Computed values

We ran DFT (PBEsol) on B2 nickel monoaluminide [Pm$\bar{3}$m] (+2.4% uniaxial strain parallel to [001]) and found that its density of states within about 0.2 eV of the Fermi level is 0.413 states/eV per atom, its mean Fermi velocity is 7.016 10⁵ m/s, its energy relative to the unstrained cell is 2.828 meV/atom and its uniaxial stress, positive in tension is 2.860 GPa. We ran DFT (PBE) on HfTi3Si2Ge2 [Pm] (at 6 GPa) and found that its density of states within about 0.2 eV of the Fermi level is 0.269 states/eV per atom. When TiW$_{4}$ [C2/m] is calculated with MS2, the density of states within about 0.2 eV of the Fermi level is 0.628 states/eV per atom. When TiZrTe$_{4}$ [P2/m] (under an applied pressure of 4 GPa) is calculated with PBE+D3(BJ), the density of states within about 0.2 eV of the Fermi level is 0.396 states/eV per atom. We ran DFT (r2SCAN) on CeIr$_{5}$ [P6/mmm] and found that its density of states within about 0.2 eV of the Fermi level is 1.128 states/eV per atom. We ran DFT (LDA) on InNaO [P4/mmm] and found that its density of states within about 0.2 eV of the Fermi level is 0.213 states/eV per atom, its mean Fermi velocity is 5.755 10⁵ m/s, its shear modulus (Hill average) is 43.55 GPa, its Young's modulus (Hill average) is 107.0 GPa, its elastic constant C11 is 94.06 GPa and its elastic constant C12 is 31.59 GPa. We ran DFT (PBEsol) on Nb$_{2}$AlC MAX phase and found that its density of states within about 0.2 eV of the Fermi level is 0.395 states/eV per atom. When Co$_{5}$Cu$_{3}$ [Fmm2] (under biaxial strain of -1.5% in the (010) plane) is calculated with DFT (PBEsol), the density of states within about 0.2 eV of the Fermi level is 0.964 states/eV per atom, the spin polarisation near the Fermi level is -66.63 %, the largest spin moment on one atom is 1.557 μB and the mean in-plane stress, positive in tension is -6.684 GPa. When Zr$_{3}$TiSi$_{4}$ [Pm] (-3% [010] uniaxial strain, lateral dimensions fixed) is calculated with DFT (LDA), the density of states within about 0.2 eV of the Fermi level is 0.297 states/eV per atom. We ran PW91 on AlTaO$_{2}$Se$_{2}$ [Cmmm] and found that its density of states within about 0.2 eV of the Fermi level is 0.173 states/eV per atom. We ran PBE+D3(BJ) on TiSSe [P3m1] and found that its density of states within about 0.2 eV of the Fermi level is 0.289 states/eV per atom, its shear modulus (Hill average) is 23.78 GPa, its Young's modulus (Hill average) is 59.74 GPa, its elastic constant C11 is 122.8 GPa, its elastic constant C12 is 26.01 GPa and its elastic constant C13 is 14.38 GPa. We ran DFT (PBEsol) on CoNi$_{2}$Cu [I$\bar{4}$m2] and found that its density of states within about 0.2 eV of the Fermi level is 1.085 states/eV per atom, its mean Fermi velocity is 2.532 10⁵ m/s, its spin polarisation near the Fermi level is -68.72 %, its largest spin moment on one atom is 1.664 μB, its Drude plasma energy (mean over directions) is 5.839 eV and its Drude plasma energy (in the basal plane) is 6.033 eV. We ran rev-vdW-DF2 on NbWS2Se2 [Cm] and found that its density of states within about 0.2 eV of the Fermi level is 0.516 states/eV per atom. When rhodium metal (under an applied pressure of 3 GPa) is calculated with DFT (PBE), the density of states within about 0.2 eV of the Fermi level is 1.156 states/eV per atom and the mean Fermi velocity is 6.846 10⁵ m/s. We ran DFT (PBE) on hcp tantalum metal and found that its density of states within about 0.2 eV of the Fermi level is 1.219 states/eV per atom and its mean Fermi velocity is 5.195 10⁵ m/s. When Si$_{3}$C$_{2}$ [R3m] (under biaxial strain of -1.5% in the (0001) plane) is calculated with rev-vdW-DF2, the density of states within about 0.2 eV of the Fermi level is 0.157 states/eV per atom, the energy relative to the unstrained cell is 4.555 meV/atom and the mean in-plane stress, positive in tension is -4.199 GPa. When Hf3WCN3 [P4mm] is calculated with DFT (PBE) (remark: doubtful), the density of states within about 0.2 eV of the Fermi level is 0.408 states/eV per atom. We ran WC on VWO$_{5}$ [I4mm] and found that its density of states within about 0.2 eV of the Fermi level is 0.301 states/eV per atom. When CoNi$_{6}$Cu [P4/mmm] is calculated with DFT (PBE), the density of states within about 0.2 eV of the Fermi level is 1.149 states/eV per atom, the spin polarisation near the Fermi level is -70.79 % and the largest spin moment on one atom is 1.771 μB. We ran DFT (PBE) on BePbAs$_{2}$ [R3m] (-3.6% [11$\bar{2}$0] uniaxial strain, lateral dimensions fixed) and found that its density of states within about 0.2 eV of the Fermi level is 0.133 states/eV per atom, its energy relative to the unstrained cell is 9.927 meV/atom and its uniaxial stress, positive in tension is -3.613 GPa. When Pd$_{4}$Se [P$\bar{4}$2$_{1}$c] (+0.5% uniaxial strain parallel to [001]) is calculated with DFT (PBEsol), the density of states within about 0.2 eV of the Fermi level is 0.459 states/eV per atom, the energy relative to the unstrained cell is 0.070 meV/atom and the uniaxial stress, positive in tension is 0.405 GPa. When NdRh3C [Pm-3m] (-0.75% biaxial strain in the (001) plane) is calculated with DFT (PBE) (remark: doubtful), the density of states within about 0.2 eV of the Fermi level is 4.485 states/eV per atom. We ran DFT (PBEsol) on TaSiC2 [P63mc] and found that its density of states within about 0.2 eV of the Fermi level is 0.342 states/eV per atom. We ran DFT (PBE) on Hf$_{2}$WTi$_{2}$C$_{5}$ [R3m] (+2.25% [1$\bar{1}$00] uniaxial strain, lateral dimensions fixed) and found that its density of states within about 0.2 eV of the Fermi level is 0.241 states/eV per atom, its energy relative to the unstrained cell is 8.833 meV/atom and its uniaxial stress, positive in tension is 11.10 GPa. When HfWSe5 [I4mm] is calculated with DFT (PBEsol), the density of states within about 0.2 eV of the Fermi level is 0.589 states/eV per atom. We ran DFT (PBEsol) on LaTiSi$_{2}$ [Pmn2$_{1}$] (under biaxial strain of -0.5% in the (001) plane) and found that its density of states within about 0.2 eV of the Fermi level is 0.657 states/eV per atom, its energy relative to the unstrained cell is 0.688 meV/atom and its mean in-plane stress, positive in tension is -1.148 GPa. We ran SCAN on rammelsbergite (nickel diarsenide) [Pnnm] (under biaxial strain of +0.8% in the (001) plane) and found that its density of states within about 0.2 eV of the Fermi level is 0.382 states/eV per atom. We ran DFT (PBE) on Fe$_{3}$Co [Cmmm] (-1.5% uniaxial strain parallel to [010]) and found that its density of states within about 0.2 eV of the Fermi level is 0.730 states/eV per atom, its mean Fermi velocity is 3.571 10⁵ m/s, its spin polarisation near the Fermi level is -14.75 %, its largest spin moment on one atom is 2.497 μB, its energy relative to the unstrained cell is 2.033 meV/atom and its uniaxial stress, positive in tension is -3.530 GPa. We ran DFT (PBE) on aluminum and found that its density of states within about 0.2 eV of the Fermi level is 0.381 states/eV per atom and its mean Fermi velocity is 15.05 10⁵ m/s. We ran rSCAN on magnesium indium oxide [I4/mmm] and found that its density of states within about 0.2 eV of the Fermi level is 0.066 states/eV per atom. When Na$_{4}$CdTl$_{3}$ [P$\bar{4}$m2] (under biaxial strain of -1% in the (100) plane) is calculated with revPBE, the density of states within about 0.2 eV of the Fermi level is 0.296 states/eV per atom, the energy relative to the unstrained cell is 0.693 meV/atom and the mean in-plane stress, positive in tension is -0.401 GPa. When Ti$_{2}$NbVSi$_{4}$ [Pmmm] (under biaxial strain of -1.5% in the (001) plane) is calculated with PBE+SOC, the density of states within about 0.2 eV of the Fermi level is 0.602 states/eV per atom.